Formula  System  Method  Remark  C_Q(²H) [MHz]  Quadrupolar asymmetry
amorphous InGaZnO4 (cooled at 270 K/ps)  H atom (neighbours Ga at 1.51 Å (which has 3 O); nearest O at 2.24 and 2.64 Å) at an O vacancy with one H 4.0 Å away (charge -1; as H on metal; the missing O was bonded to 2 In and 1 Ga; the metals nearest to the vacant site are Zn at 1.7 Å, In at 2.0 Å, In at 2.5 Å, Zn at 3.0 Å and Ga at 3.5 Å)  LAK on r2SCAN geometries  such values missed their lab check, which had only other elements; a learned potential made the glass; it may ionize in a larger cell; metals trap two of the electrons, and in HSE06 such forms are almost never as stable as charge +1  0.101  0.05
non-crystalline In-Ga oxide of metal composition In:Ga = 1:5  H atom (of a hydroxyl; nearest O at 0.969 and 2.04 Å; its O has Ga at 1.87 Å (which has 4 O), Ga at 2.29 Å (5 O)) at interstitial H (charge -1; as a hydroxyl; nearest metals Ga at 2.4 Å, Ga at 2.6 Å, Ga at 2.7 Å, Ga at 2.7 Å and Ga at 2.8 Å)  r2SCAN  such values missed their lab check, which had only other elements; a learned potential made the glass; metals trap two of the electrons, and in HSE06 such forms are almost never as stable as charge +1  0.285  0.06
non-crystalline In-Ga oxide of metal composition In:Ga = 2:1  H atom (of a hydroxyl; nearest O at 0.982 and 1.83 Å; its O has In at 2.10 Å (which has 6 O), In at 2.12 Å (6 O)) at interstitial H (charge +1; as a hydroxyl; nearest metals In at 2.5 Å, In at 2.5 Å, In at 2.6 Å, In at 2.9 Å and Ga at 3.0 Å)  HSE06 on r2SCAN geometries  such values missed their lab check, which had only other elements; a learned potential made the glass  0.238  0.08
non-crystalline Ga-Zn oxide of metal composition Ga:Zn = 1:5  H atom (of a hydroxyl; nearest O at 0.983 and 1.89 Å; its O has Zn at 1.95 Å (which has 4 O), Zn at 2.00 Å (4 O)) at interstitial H (charge +1; as a hydroxyl; nearest metals Zn at 2.4 Å, Zn at 2.6 Å, Zn at 3.1 Å, Ga at 3.1 Å and Zn at 3.1 Å)  r2SCAN  such values missed their lab check, which had only other elements; a learned potential made the glass  0.240  0.09
a-In–Ga–Zn–O with cation ratio In:Ga:Zn = 3:1:1  H atom (of a hydroxyl; nearest O at 0.974 and 1.88 Å; its O has In at 2.23 Å (which has 6 O), In at 2.24 Å (6 O), Zn at 2.34 Å (6 O)) at interstitial H (charge +1; as a hydroxyl; nearest metals In at 2.4 Å, Zn at 2.5 Å, Zn at 2.6 Å, In at 2.6 Å and In at 2.6 Å)  LAK on r2SCAN geometries  such values missed their lab check, which had only other elements; a learned potential made the glass  0.267  0.03